Calculated properties

When Ta4NbCr3C4 in Pm is calculated with SCAN, the electronic DOS in a window of about ±0.4 eV centered on the Fermi energy is 0.520 states/eV per atom.